DFT-r2SCAN predicts that zirconium yttrium oxide glass (Zr0.73Y0.27O1.865) (remark: a learned potential made the glass) has a static dielectric constant of 22.5.
DFT-r2SCAN predicts that tin zinc indium germanium oxide glass (Sn0.47Zn0.39In0.08Ge0.06O1.57) (remark: a learned potential made the glass) has a static dielectric constant of 14.1.
DFT-r2SCAN predicts that SiSrON glass (27.3 at.% Si, 12.9 at.% Sr, 44.2 at.% O and 15.5 at.% N) (remark: a learned potential made the glass) has a static dielectric constant of 8.58.
DFT-r2SCAN gives amorphous Sn60Ga25Zn15 oxide (remark: a learned potential made the glass) a static dielectric constant of 14.2.
DFT-r2SCAN gives Ge-Te-Se-Ga glass (35 at.% Te, 20 at.% Se and 9 at.% Ga, balance Ge) (remark: a learned potential made the glass) a static dielectric constant of 19.7.
DFT-r2SCAN predicts that amorphous Ge27Te56Se17 (remark: a learned potential made the glass) has a static dielectric constant of 21.1.
DFT-r2SCAN predicts that amorphous Ge79Zn11Ba10 oxide (remark: a learned potential made the glass) has a static dielectric constant of 7.68.
DFT-r2SCAN gives amorphous Hf51Sr30Zr19 oxide (remark: a learned potential made the glass) a static dielectric constant of 15.3.
DFT-r2SCAN gives Al-Si-O glass (cation ratio Al:Si = 81:19) (remark: a learned potential made the glass) a static dielectric constant of 7.63.
DFT-r2SCAN gives amorphous Ge18Ga16Te35S31 (remark: a learned potential made the glass) a static dielectric constant of 17.6.
DFT-r2SCAN predicts that amorphous As49Ge19S32 (remark: a learned potential made the glass) has a static dielectric constant of 12.9.
DFT-r2SCAN gives Hf-Al-Zr-O glass (cation ratio Hf:Al:Zr = 76:12:12) (remark: a learned potential made the glass) a static dielectric constant of 19.1.